Computed values

[HSE06-D3//r2SCAN+rVV10] HBr/a-SiO₂ (2.1 OSiMe3 nm⁻², 2.1 OH nm⁻²), adsorbed as the whole molecule, 0.69 per square nanometre (remark: not checked against measurements; one small patch, and a learned potential made the glass; the surface is metastable, as it has a lower form): E_ads (negative for stable adsorption) = -0.44 eV
[CCSD(T)//ωB97X-D3(BJ)] reaction MoO₂I₂(g) + e⁻ → MoO₂I⁻(g) + I(g) (remark: not checked against measurements; some of this molecule's thresholds have a large triples correction): E_th (thermochemical, 0 K) = 0.27 eV
[r2SCAN ΔSCF on r2SCAN+rVV10 geometries] bare (110)-oriented molybdenum surface, Cl atom (in Cl2Ti; bonded to Ti, and to Mo of the surface; one of 2 alike) of reacted TiCl4 (split into Cl2Ti (on Mo) and 2 × Cl (on Mo)), surface coverage 0.89 nm⁻² (remark: not checked against measurements; other products may be lower): BE(Cl 2p3/2) + Φ(adsorbate-free surface) − BE(Cl 2p3/2, Cl bonded to Ti in TiCl₄ gas) = -2.40 eV, ΔBE_initial(Cl 2p3/2) vs. Cl bonded to Ti in TiCl₄(g), with Φ of the adsorbate-free surface added = -0.05 eV, final-state relaxation contribution to the Cl 2p3/2 chemical shift from chlorine bonded to titanium in the free TiCl₄ molecule, vacuum-referenced by adding the adsorbate-free surface's work function = -2.35 eV
[HSE06 ΔSCF on r2SCAN geometries] amorphous multicomponent oxide with In, Ga and Zn cations in a mole ratio of 2:1:1, In atom (neighbours O at 2.06, 2.14, 2.21 and 2.30 Å; H at 1.78 Å; nearest metal In at 3.14 Å; 1.78 Å from the defect) at an O vacancy holding one H (charge -1; as H on metal; the missing O was bonded to 3 In and 1 Zn; nearest metals In at 2.0 Å, In at 2.1 Å, Zn at 2.3 Å, In at 2.5 Å and Zn at 3.3 Å) (remark: not checked against measurements; a learned potential made the glass; it may ionize in a larger cell; metals trap two of the electrons, and in HSE06 such forms are almost never as stable as charge +1; includes a lasting rearrangement of the glass; without the cell's charged background, about 0.2 eV higher per unit of positive charge): E_B(In 3d) − ⟨E_B(In 3d, defect-free film)⟩ = -0.05 eV
[HSE06 (relaxed in HSE06)] chlorine substituting for oxygen in amorphous InGaZnO₄, relative to half a molecule each of Cl₂ and O₂, electron chemical potential at the CBM, O site with original nearest neighbours Ga at 1.83, 1.85 Å and Zn at 1.96 Å (remark: a learned potential made the glass; not checked against measurements; one site in one model; the ion has left its site, so it's more like an interstitial near a neutral vacancy): E_form, charge state -1 = 3.45 eV
[r2SCAN ΔSCF] alpha-alumina, zinc–vacancy defect pair (Zn_Al–V_O), charge +1, atom: Al with 5 O at 1.79 to 1.94 Å, 2.1 Å from the defect (remark: such values missed their lab check, which had only other elements): Al 2p core-level shift (CLS) referenced to the ideal bulk crystal = 0.73 eV, initial-state component of the aluminum 2p XPS chemical shift, referenced to the defect-free host = 0.75 eV, core-hole screening component of the aluminum 2p XPS chemical shift vs. the defect-free crystal = -0.02 eV
[r2SCAN ΔSCF on r2SCAN+rVV10 geometries] bare (110)-oriented tungsten surface, C atom (in C4H9S; bonded to 2 H and 2 C; one of 2 alike) of reacted BuSH (split into C4H9S (on W) and H (on W)), surface coverage 0.88 nm⁻² (remark: its lab check passed, but had no case like this; other products may be lower): C 1s binding energy (referenced to the Fermi level, calibrated to one measured line) = 284.81 eV
[optB88-vdW//rev-vdW-DF2] Ru(cyclo[CH2CHCHCHCHCH]) adsorbed on Ru(10-11) (remark: the same calculation in rev-vdW-DF2 missed its lab check): E_form (ref. Ru(s), CH₄(g), H₂(g)) = 4.89 eV
[r²SCAN] a-In-Ga-O (cation ratio In:Ga = 1:5), O atom (bonded to 1 In and 2 Ga; 2.67 Å from the defect) at an O vacancy (charge 0; the missing O was bonded to 4 Ga; nearest metals Ga at 1.3 Å, Ga at 1.6 Å, Ga at 2.3 Å, Ga at 2.3 Å and Ga at 3.4 Å) (remark: such values missed their lab check; a learned potential made the glass): ¹⁷O quadrupolar coupling constant C_Q = 4.45 MHz, quadrupolar asymmetry = 0.87
[RPBE//rev-vdW-DF2] adsorbed N₂O on Ni(111) (remark: the same calculation in rev-vdW-DF2 missed its lab check): adsorption energy (negative values indicate binding) = 0.42 eV, formation energy relative to NH₃(g), H₂O(g) and H₂(g) = 4.79 eV
[PBE0-D3(BJ)//ωB97X-D3(BJ)] product adduct of MoO₂Br and SiBr(NH₂)₃ resulting from the gas-phase reaction between MoO₂Br₂ and Si(NH₂)₃, doublet; second reactant: a molecular model of a K centre, which is a threefold Si with an unpaired electron; surface modeled: silicon nitride (remark: not checked against measurements): 298 K enthalpy referenced to the isolated reactants = -224.5 kJ mol⁻¹
[ωB97M-V without VV10//ωB97X-D3(BJ)] gaseous Zr(CF3)(OMe)3, name: trimethoxo(trifluoromethyl)zirconium: dipole moment = 5.38 D